First-principles data

[r2SCAN+rVV10] amorphous GaGeSeS (atomic ratio Ga:Ge:Se:S = 20:16:14:50) (remark: a learned potential made the glass; this method failed its lab check; its conductivities tend to be low): thermal conductivity (Allen-Feldman, 300 K) = 0.221 W/(m·K), thermal diffusivity (300 K) = 0.153 mm²/s
[r2SCAN+rVV10] amorphous Hf17Ti10Al7.6O65.4 (remark: a learned potential made the glass; this method failed its lab check; its conductivities tend to be low): thermal conductivity (Allen-Feldman, 300 K) = 0.896 W/(m·K), thermal diffusivity (300 K) = 0.346 mm²/s
[r2SCAN+rVV10] amorphous As16Ge15Te69 (remark: a learned potential made the glass; this method failed its lab check; its conductivities tend to be low): thermal conductivity (Allen-Feldman, 300 K) = 0.128 W/(m·K), thermal diffusivity (300 K) = 0.109 mm²/s
[r2SCAN+rVV10] amorphous Si22.3Al9.4Ti3.1O65.1 (remark: a learned potential made the glass; this method failed its lab check; its conductivities tend to be low): thermal conductivity (Allen-Feldman, 300 K) = 0.861 W/(m·K), thermal diffusivity (300 K) = 0.484 mm²/s
[r2SCAN+rVV10] amorphous In15.3Si9Sn8.6Mg4.5O62.6 (remark: a learned potential made the glass; this method failed its lab check; its conductivities tend to be low): thermal conductivity (Allen-Feldman, 300 K) = 0.683 W/(m·K), thermal diffusivity (300 K) = 0.292 mm²/s
[r2SCAN+rVV10] amorphous Al24.4B15.6O60 (remark: a learned potential made the glass; this method failed its lab check; its conductivities tend to be low): thermal conductivity (Allen-Feldman, 300 K) = 1.03 W/(m·K), thermal diffusivity (300 K) = 0.472 mm²/s
[r2SCAN+rVV10] amorphous Si50Mg27Y23 oxide (remark: a learned potential made the glass; this method failed its lab check; its conductivities tend to be low): thermal conductivity (Allen-Feldman, 300 K) = 0.872 W/(m·K), thermal diffusivity (300 K) = 0.395 mm²/s
[r2SCAN+rVV10] amorphous GeSbSe (atomic ratio Ge:Sb:Se = 45:18:37) (remark: a learned potential made the glass; this method failed its lab check; its conductivities tend to be low): thermal conductivity (Allen-Feldman, 300 K) = 0.194 W/(m·K), thermal diffusivity (300 K) = 0.133 mm²/s
[r2SCAN+rVV10] amorphous SiAsSe (atomic ratio Si:As:Se = 16:22:62) (remark: a learned potential made the glass; this method failed its lab check; its conductivities tend to be low): thermal conductivity (Allen-Feldman, 300 K) = 0.140 W/(m·K), thermal diffusivity (300 K) = 0.112 mm²/s
[r2SCAN+rVV10] amorphous Si–Al–O–N (30.2 at.% Si, 4.5 at.% Al, 61.3 at.% O and 3.9 at.% N) (remark: a learned potential made the glass; this method failed its lab check; its conductivities tend to be low): thermal conductivity (Allen-Feldman, 300 K) = 0.955 W/(m·K), thermal diffusivity (300 K) = 0.538 mm²/s
[r2SCAN+rVV10] amorphous La–Mg–O–N (32.7 at.% La, 10.9 at.% Mg, 49 at.% O and 7.3 at.% N) (remark: a learned potential made the glass; this method failed its lab check; its conductivities tend to be low): thermal conductivity (Allen-Feldman, 300 K) = 0.741 W/(m·K), thermal diffusivity (300 K) = 0.351 mm²/s
[r2SCAN+rVV10] amorphous Nb16.2Ti14.4O69.4 (remark: a learned potential made the glass; this method failed its lab check; its conductivities tend to be low): thermal conductivity (Allen-Feldman, 300 K) = 0.907 W/(m·K), thermal diffusivity (300 K) = 0.389 mm²/s